First-principles data

Compound; Symmetry; Functional; Volume [Å3/atom]
Sc2NiVO6; R3; MACE-MPA-0 (machine-learned potential); 11.1
Li2Al; Cmcm; r²SCAN; 16.8